NaCo₂As₂ (#139)
functional: r2SCAN
calculated density: 5.68 g/cc
energy above the lowest-energy combination of other phases: -13 meV/atom
cohesive energy per atom: 3.56 eV/atom
total DOS at the Fermi energy: 0.39 per eV per atom

LiCaC₂N (#1)
functional: PBEsol
calculated density: 2.34 g/cc

LuMgScSe₄ (#74)
functional: r2SCAN
calculated density: 5.14 g/cc
cohesive energy per atom: 4.76 eV/atom

Li₂Nd₂CS₂ (#166)
functional: PBE
calculated density: 4.72 g/cc
energy above the lowest-energy combination of other phases: 12 meV/atom